Computed values

## the reaction Ru(dmbd)(CO)2* → Ru(dmbd)(CO)* + CO* on Ru(0001), dmbd: 2,3-dimethylbutadiene
RPBE//rev-vdW-DF2 results
remark: this method puts whole depositions too far uphill
reaction energy for separately adsorbed reactants and products: 0.03 eV

## the reaction MoO(PhEt)* → Mo(PhEt)* + O* on Mo(111), PhEt: ethylbenzene
r2SCAN+rVV10//rev-vdW-DF2 results
remark: this method puts whole depositions too far uphill
reaction energy for separately adsorbed reactants and products: -0.03 eV